| Formula | Case | Functional | Remark | Mixing energy relative to isostructural Bi2Te2Se and Bi2S2Se sheets [meV atom⁻¹] |
|---|---|---|---|---|
| Bi6TeS5Se3 | sheet | HSE | doubtful: it includes the strain energy of another functional's geometry | -7.841 |